DFT results

According to DFT (PBEsol), the band of the bend of SiH bonded to three Si (mixed with the bend of SiH bonded to Ge and two Si; one mode per cell) beside the reacting site before the step SiH2Cl2(g) → SiHCl2* + H* (at two bonded surface atoms (bare Ge and bare Ge)) on otherwise H-covered Si(110) (1.3 nm² cell) has a wave number (harmonic) of 601 cm^-1. At the HSE06 on r2SCAN geometries level, beryllium-doped InAlP₂ (P-4m2) containing 6.8×10²⁰ cm⁻³ of substitutional Be_Al (6.25% of that sublattice) (chemically ordered alloy, periodic neutral impurities, r2SCAN lattice of the undoped host, spin-orbit coupling neglected) (remark: this method missed its lab check) shows a calculated energy gap change of the dopant-free host with an equal number of holes in a homogeneous neutralizing background of -0.005 eV, an optical effective mass m*_opt of the dopant-free host with as many holes and a uniform neutralizing background of 0.621 m₀ and an unscreened plasma frequency ħω_p (undoped host, same hole density, compensating jellium) of 1.23 eV. According to r2SCAN+rVV10//rev-vdW-DF2, the reaction Co(tmeda)Cl2(g) + 3 AlH(CH3)2(g) → CoAl(s) + 2 AlH(CH3)Cl(g) + 4 C2H4(g) + 2 HCN(g) + 11/2 H2(g) (tmeda: tetramethylethylenediamine) (remark: this method missed its lab check, putting depositions too far uphill) has a reaction energy (electronic) of 5.79 eV, a ΔrG at 200 °C, pi = 1 bar for every gas of -1.52 eV, a ΔrG at 300 °C, pi = 1 bar for every gas of -2.77 eV and a ΔrG at 400 °C, pi = 1 bar for every gas of -4.02 eV. According to r2SCAN+rVV10, wurtzite ZnO with S on 2.08% of the anion sites (stress-free, Zn48O47S cell, uniform polarization reversal through the layered hexagonal structure) (remark: this method missed its lab check; real films switch at far lower fields) has an intrinsic coercive field for forward switching, from the steepest slope of the energy path of 18.6 MV/cm and an intrinsic coercive field for backward switching, from the steepest slope of the energy path of 18.7 MV/cm. At the r2SCAN meta-GGA level, the Ga_Al-S_N associate in AlN (charge -1, atom: Al with 3 N at 1.85 to 1.86 Å and 1 S at 2.21 Å, 2.2 Å from the defect) shows a ground-state q_Bader(Al) of 2.39 e and a defect-induced change in the Bader charge on aluminum of -0.02 e. According to LAK on r2SCAN geometries, an O atom (bonded to 2 In, 1 Ga and 1 Zn; 2.41 Å from the defect) at an O vacancy holding one H (charge -1; as H on metal; the missing O was bonded to 3 In; nearest metals In at 1.7 Å, In at 1.8 Å, In at 2.2 Å, Zn at 3.1 Å and In at 3.2 Å) in amorphous InGaZnO4 (remark: such values missed their lab check; a learned potential made the glass; it may ionize in a larger cell; metals trap two of the electrons, and in HSE06 such forms are almost never as stable as charge +1) has a ¹⁷O quadrupole coupling C_Q (eQV_zz/h) of -1.38 MHz. According to r2SCAN+rVV10, a shorted capacitor of wurtzite Al0.67Sc0.33N (0001) on Ti-ended TiN(111) and under W(110) (8 cation planes thick, ordered alloy with zigzag chains of the rarer cation, rock-salt TiN and bcc W strained to fit the film, abrupt single-domain model, polarized away from the top interface, planes counted from the interface that the polarization points away from) (remark: not checked against measurements; the bottom electrode is strained by up to 5.6%) has a DOS(EF) of cation plane 7 of 0.0070 per eV per cation and a DOS(EF) of cation plane 8 of 0.025 per eV per cation. At the r2SCAN meta-GGA level, the Al_Ge-V_O associate in rutile GeO₂ (ground-state configuration in each charge state) (remark: not checked against measurements) shows a lowest principal value of the elastic dipole tensor for q = -1, EF = E_VBM (positive = expansive) of -6.1 eV, a median eigenvalue of Pij for q = -1 and EF = Ev (positive = lattice expansion) of 1.1 eV and an elastic dipole tensor, max. principal value (q = -1, EF at VBM, > 0 for expansion) of 8.3 eV. At the PW6B95-D3(BJ)//ωB97X-D3(BJ) level, gas-phase ligand exchange between Mo(CH₂CHCH₂)₄ and AlCl₃ to form Mo(CH₂CHCH₂)₃Cl and Al(CH₂CHCH₂)Cl₂ (remark: not checked against measurements) shows a ΔH of reaction at 298 K of 76.4 kJ mol⁻¹. According to LAK on r2SCAN geometries, an In atom (bonded to 5 O; to 6 O without the defect; 2.49 Å from the defect) at an O vacancy (charge 0; the missing O was bonded to 1 In and 2 Ga; nearest metals Ga at 1.6 Å, Ga at 1.8 Å, In at 2.5 Å, Ga at 3.0 Å and Zn at 3.2 Å) in non-crystalline In–Ga–Zn oxide with [In]:[Ga]:[Zn] = 1:3:2 (remark: such values missed their lab check, which had only other elements; a learned potential made the glass) has a ¹¹⁵In NMR quadrupolar coupling parameter C_Q of -369 MHz. At the LAK on r2SCAN geometries level, an O atom (bonded to 3 Ga at 1.83 to 1.98 Å) in amorphous gallium zinc oxide with an atomic Ga:Zn ratio of 5:1 (no defects, quench #8) (remark: such values missed their lab check; a learned potential made the glass) shows a ¹⁷O quadrupole coupling C_Q (eQV_zz/h) of 5.68 MHz. According to HSE06 hybrid DFT, the Ga_Hf-W_Hf associate in HfZrO₄ in Pc, monoclinic (atomically ordered alloy, global-minimum geometry for each charge state q) (remark: the supercell may bias an open shell's anisotropy; not checked against measurements) has a lowest principal elastic dipole moment at charge 0 (positive sign: defect expands the lattice) of -11.2 eV, a middle principal value of the elastic dipole tensor Pij at q = 0 (positive = expands the crystal) of -9.4 eV and an elastic dipole tensor, max. principal value (q = 0, > 0 for expansion) of -1.0 eV. At the r2SCAN meta-GGA level, an O vacancy with added 2 H near the interface of SiO2 on Si0.5Ge0.5(001) strained to Si (depth in Si₀.₅Ge₀.₅ = 0.3 Å, relative to interface 1) (remark: one site in one model; not checked against measurements) shows a total binding energy with respect to 2 isolated H atoms (positive = stable), with the charge state held at 0 of 5.14 eV, a binding energy vs. 2 free H atoms (bound if > 0), Fermi energy at the valence-band maximum of Si₀.₅Ge₀.₅ of 5.14 eV, a dissociation energy into 2 free H atoms, Fermi level at midgap of Si₀.₅Ge₀.₅ of 5.14 eV and an Eb relative to 2 isolated H atoms (Eb > 0 if bound), EF at the conduction band minimum of Si₀.₅Ge₀.₅ of 5.14 eV. At the RPBE//rev-vdW-DF2 level, MoF6 adsorbed on Mo(110) precovered with 10.7 O per nm² (1.12 nm² cell) (remark: the same calculation in rev-vdW-DF2 missed its lab check on clean surfaces; the layer rearranges into a higher form than its reference, and a lower one may exist; an adsorbed state may be short-lived; the layer has a lower arrangement that the search missed) shows a ΔE_ads (negative for stable adsorption) of -0.18 eV and a change in adsorption energy relative to the clean surface (positive = weaker binding) of 1.28 eV. At the r2SCAN+rVV10 level, a RuAl(110)/Pca2_1-Hf₀.₅Zr₀.₅O₂(001)/RuAl(110) heterostructure under short-circuit boundary conditions (8 cation planes thick, ordered alloy, CsCl-type RuAl strained to fit the film, abrupt single-domain model, polarization counted from cubic fluorite, with 1/2 O removed for each outermost cation at its top interface, polarized toward the top interface) (remark: not checked against measurements) shows a top-interface CBO shift from the stoichiometric-interface value of -0.04 eV. At the r2SCAN ΔSCF level, a W atom (bonded to 3 O at 2.06 to 2.26 Å and 5 W at 2.69 to 3.20 Å; bonded to the added O; in the electrode's outer plane) at interstitial O (1.4 Å outside the electrode's outer plane) in a stack of amorphous HfO₂ sandwiched between W(110) electrodes with 6.2 additional O atoms/nm² (remark: atoms' shifts narrowly missed their lab check; one small model of the interface; the stack has a lower, rebuilt form) shows a W 4f7/2 BE (vs. EF, calibrated to one measured line) of 31.74 eV and a W 4f binding energy shift with respect to the average peak position within the electrode without the defect of 0.66 eV. According to r2SCAN+rVV10, Sn_5/1T-HfS₂ (monolayer) (most stable configuration found, no reaction with the surface) (remark: this method missed its lab check) has an energy released per atom when isolated adatoms aggregate into the cluster (positive if exothermic) of 0.64 eV, an E_(N−1) + E1 − EN (adsorbed clusters and isolated adatom) of 0.58 eV, a per-atom atomization energy of the supported cluster, to free atoms and the bare surface of 2.63 eV and a fragmentation energy into adsorbed clusters of 3 and 2 atoms of 2.01 eV. At the LAK on r2SCAN geometries level, an H atom (neighbours Zn at 1.69 Å (which has 2 O), In at 1.82 Å (4 O); nearest O at 2.58 and 2.73 Å) at an O vacancy with one H 2.2 Å away (charge -1; as H on metal; the missing O was bonded to 2 In and 1 Zn; the metals nearest to the vacant site are Zn at 1.7 Å, In at 2.0 Å, In at 2.4 Å, Zn at 2.9 Å and Ga at 3.5 Å) in non-crystalline In–Ga–Zn oxide with [In]:[Ga]:[Zn] = 2:1:2 (remark: such values missed their lab check, which had only other elements; a learned potential made the glass; metals trap two of the electrons, and in HSE06 such forms are almost never as stable as charge +1) shows a C_Q(²H) of 0.065 MHz and a η (EFG) of 0.42. According to rev-vdW-DF2, the band of the bend of OH bonded to three La (the 3rd highest in wavenumber of 4 such; 3 modes per cell) at the reacting site after the step O-H* + O-HfCl3* → (O)2HfCl2* + HCl (earlier: HfCl4 binds at O-H and loses Cl as HCl) on hydroxyl-terminated hexagonal La₂O₃(0001) with a surface OH density of 10.0 nm⁻² (1.2 nm² surface cell) (remark: such values missed their lab check in r2SCAN+rVV10; one of several forms of this termination; the product may have lower forms; less sure, as it couples to atoms that were held) has an intensity-weighted centroid of the harmonic frequencies of 513 cm^-1. According to ωB97M-V//ωB97X-D3(BJ), the gas-phase ligand exchange TiCpCl3 + Zn(C2H5)2 → Ti(C2H5)CpCl2 + Zn(C2H5)Cl (remark: not checked against measurements) has a ΔH of reaction at 298 K of -17.7 kJ mol⁻¹, a reaction free energy ΔG at 100 °C and 1 bar of -10.2 kJ mol⁻¹, a reaction free energy ΔG at 200 °C and 1 bar of -8.6 kJ mol⁻¹, a reaction free energy ΔG at 300 °C and 1 bar of -7.0 kJ mol⁻¹ and a reaction free energy ΔG at 400 °C and 1 bar of -5.5 kJ mol⁻¹. According to HSE06-D3(BJ)//r2SCAN+rVV10, the etch step (*N)2(*NH)SiH + HF(g) + HF(g) → (*N)2(*NH)SiF + HF(g) + H2(g) (HF replacing H, with a second HF as the proton's relay) on β-Si3N4(0001) with 6.0 Si-H and 6.0 NH per nm² (1.50 nm² cell) has a calculated energy gap Eg of the thin slab with its surface states prior to the reaction of 4.91 eV, a vacuum-referenced highest occupied eigenvalue of the slab prior to the step of -5.74 eV, an E_LUMO − E_vac of the slab before reaction of -0.83 eV, a calculated E_gap (thin slab, incl. surface states, TS) of 4.98 eV, a calculated HOMO–LUMO gap of the thin slab after the step (including surface states, any gaseous product removed) of 4.94 eV and an E_HOMO of the reacted slab (E_vac = 0, any gas product removed) of -5.87 eV. According to r2SCAN meta-GGA, an In atom (bonded to 5 O; to 4 O without the defect; 3.65 Å from the defect) at an O vacancy (charge +2; the missing O was bonded to 3 In; nearest metals In at 2.5 Å, In at 2.6 Å, In at 2.6 Å, In at 3.4 Å and In at 3.4 Å) in amorphous In-Zn oxide (In:Zn = 5:1) (remark: not checked against measurements; a learned potential made the glass; without the cell's charged background, about 0.2 eV higher per unit of positive charge; with the core hole its sign may differ) has an initial-state contribution to the In 1s binding energy shift from the average over In atoms in the defect-free film of 0.79 eV and an initial-state In 1s core-level binding energy shift relative to the same atom in the defect-free structure of 0.08 eV. At the RPBE//rev-vdW-DF2 level, the dissociation of CH₂* into CH* and H* on the Si-terminated HfSi(210) surface (lattice parameters b < c < a) shows an Ea from the adsorbed reactant of 0.99 eV. According to r2SCAN meta-GGA, germanium atom replacing aluminum at the Σ3 [11̄0](111) symmetric tilt grain boundary in NiAl of CsCl type (segregation site: most open Al, boundary area per solute atom = 0.57 nm²) (remark: not checked against measurements) has a segregation energy E_seg (zero: solute substituting in bulk NiAl, negative: bound) of -0.13 eV.